Formula	Space group	Case	Functional	Remark	Result
SnMg$_{2}$GeAs$_{4}$	I$\bar{4}$	lattice fixed to that of Cd$_{2}$SnGeAs$_{4}$	r2SCAN meta-GGA	without LO-TO splitting	highest zone-center phonon 287 cm⁻¹
chalcopyrite copper aluminum diselenide	I$\bar{4}$2d	-	PET-OMAD-S (machine-learned potential)	-	elastic constant C44 37.91 GPa; highest zone-centre vibration of the computed cell 353.5 cm⁻¹; Poisson's ratio (Hill average) 0.332; longitudinal speed of sound in a polycrystal 4.671 km/s; transverse speed of sound in a polycrystal 2.344 km/s; elastic Debye temperature 282.3 K
Tl$_{3}$Na$_{2}$Br$_{5}$	C2/m	-	MACE-MPA-0 (machine-learned potential)	-	formation energy -1.28 eV per atom
BaCaI4	Cmmm	-	r2SCAN meta-GGA	-	mean electronic relative permittivity 3.241; long-wavelength refractive index (mean over directions) 1.800
Cu$_{2}$NaPSe$_{3}$S	Cm	-	r2SCAN meta-GGA	-	formation energy -0.47 eV per atom
Ga$_{2}$Ag$_{2}$Te$_{3}$S	C2	-	PET-OMAD-S+D3(BJ) (machine-learned potential)	-	formation energy -0.22 eV per atom
TiZr$_{2}$Pb$_{3}$O$_{9}$	P3m1	-	DFT (PBEsol)	-	lowest optical phonon at the zone centre (negative if imaginary) 28.35 cm⁻¹
Mg$_{3}$Ba$_{2}$Ge	R$\bar{3}$m	-	SCAN+rVV10	-	formation energy -0.24 eV per atom